Computed values

Crystal  Case  Method  Remark  Isotropic ¹¹B hyperfine coupling constant [MHz]  Dipolar hyperfine coupling T of ¹¹B (A∥ = a$_{iso}$ + 2T) [MHz]
zinc-blende boron nitride  vacancy–C defect pair (V$_\text{B}$–C$_\text{B}$), charge 0, spin 1, about Cs symmetry, nucleus: B with 4 N at 1.51 to 1.58 Å, 3.04 Å from the atom with the most spin, mean of 2 alike  r²SCAN on HSE06 geometries  in a test radical the isotropic part was over 25% off the all-electron value  -9.63  1.09